{"compound": "zinc-blende GeSi", "system": "Si-site P, ordered model, q = +1, n_def = 1×10²⁰ cm⁻³, without phonon-carrier scattering", "method": "PBEsol (partly with r2SCAN force constants) + T-matrix and Boltzmann transport", "remark": "the same calculation in r2SCAN missed its lab check on dopants that give free carriers; the real, disordered material conducts heat much less well", "average phonon-defect scattering rate at 0.5 THz [ns⁻¹]": 0.00037, "average phonon-defect scattering rate at 1 THz [ns⁻¹]": 0.0092, "average phonon-defect scattering rate at 1.5 THz [ns⁻¹]": 0.076, "average phonon-defect scattering rate at 2 THz [ns⁻¹]": 0.53, "average phonon-defect scattering rate at 3 THz [ns⁻¹]": 14, "average phonon-defect scattering rate at 4 THz [ns⁻¹]": 4.3}